Calculations on the neutral O vacancy (VO) in AgMnO<sub>2</sub> (space group C2/m, monoclinic) (36-atom supercell) with r²SCAN+rVV10 (remark: not the ground state) yield a cell spin magnetic moment of 36 μ_B and a highest spin magnetic moment among all atomic sites of 3.513 μ_B.